Simulation summary

HISS gives Mn₂Pd₃Au₃ (space group Pmmm, #47) a net moment of 1.21 μB/atom.

DFT (PBEsol) predicts that Co₃Pt₂ (space group P3̄m1, #164) (remark: doubtful) has a net moment of 1.08 μB/atom.

CHGNet 0.3.0 (machine-learned potential) predicts that MgHg₂ZnTe₄ (space group P4̄m2, #115) (+0.5% [001] uniaxial strain) has an energy relative to the unstrained cell of 0.014 meV/atom and a uniaxial stress, positive in tension of 0.025 GPa.

hybrid DFT (HSE06) gives MnFe5CoGe (space group P2/m) (P2/m order with 29% unlike pairs) a net moment of 2.34 μB/atom.